Simulation summary

Q: What does r2SCAN give for Ra2LaNbO6 (C2/m)?
A: The gap slope with pressure is 12.5 meV/GPa, the computed gap slope with log volume is -1.60 eV, the computed least direct gap slope with log volume is -2.98 eV and the hydrostatic bulk modulus is 128 GPa.

Task: estimate the r2SCAN+rVV10 result for Sr4N2IBr (R-3m).
Answer: gap slope with pressure -36.3 meV/GPa, computed gap slope with log volume 1.83 eV, computed least direct gap slope with log volume 1.83 eV and hydrostatic bulk modulus 50.4 GPa

Task: estimate the r2SCAN+U result for CaMn(PO4)2 (C2/m).
Answer: gap slope with pressure 45.6 meV/GPa, computed gap slope with log volume -3.55 eV, computed least direct gap slope with log volume -3.55 eV, log moment slope with log volume 0.27 and hydrostatic bulk modulus 77.9 GPa

Task: estimate the r2SCAN result for LaNiBi (F-43m).
Answer: gap slope with pressure 6.5 meV/GPa, computed gap slope with log volume -0.50 eV, computed least direct gap slope with log volume -6.47 eV and hydrostatic bulk modulus 76.7 GPa